Simulation summary

- amorphous Ge15P12Se73: r²SCAN+rVV10 (remark: a learned potential made the glass; this method failed its lab check; its conductivities tend to be low) thermal conductivity at 300 K from Allen-Feldman theory 0.139 W m-1 K-1, thermal diffusivity D at T = 300 K 0.107 mm²/s
- amorphous Si93O7 (density 2.376 g/cm³): r²SCAN+rVV10 (remark: a learned potential made the glass) Young's modulus 114.479 GPa, CN_avg 3.843, mean bond distance 2.298 Å, E_form -0.025 eV per atom, hydrostatic pressure P 1.508 GPa
- amorphous 7.3Bi2O3·4.5Al2O3·88.3TeO2: r²SCAN+rVV10 (remark: a learned potential made the glass) high-frequency dielectric constant ε_∞ 4.54, static dielectric constant (electronic + ionic) 27.1
- amorphous Ge21Sb29S50: r²SCAN+rVV10 (remark: a learned potential made the glass; this method failed its lab check; its conductivities tend to be low) thermal conductivity at 300 K from Allen-Feldman theory 0.170 W m-1 K-1, thermal diffusivity D at T = 300 K 0.120 mm²/s